First-principles data

At the r2SCAN+rVV10 level, MgZn2Te3 (I-4m2) shows a binding energy of a hydrogen-like donor of 23.9 meV, an orbital radius of a hydrogen-like donor of 32.5 Å and a static permittivity that screens a point charge of 9.3. According to DFT-r2SCAN, B3C3N2 (P-6m2) has a volume of 10 Å³ per atom. According to DFT-r2SCAN, Mg16Ti15OsO48 (R3) (remark: the magnetic order is undecided) has a net magnetic moment of 0.0 μB per atom. According to DFT-r2SCAN, CsZr4Si4Te4(010) surface (Cmmm) (same orientation, cut at a different position) has a surface energy of 0.3 J/m². At the r2SCAN+rVV10 level, the (112) surface of Ag2SnTe3 (Imm2) shows a surface energy of 0.4 J/m². According to DFT-HSE06, Nb7Mo4ReO32 (P1) has a formation energy of -2.3 eV per atom. At the DFT-PBEsol level, Cu4In3Ga5(301) surface (P4/mbm) (remark: perhaps lowered by a distortion) shows a surface energy of 0.5 J/m². According to DFT-HSE06, Ba5SrIn4O12 (Cmmm) has a theoretical band gap with spin-orbit coupling of 2.19 eV, a density of 6.36 g/cm³ and an energy above competing phases of 4 meV/atom.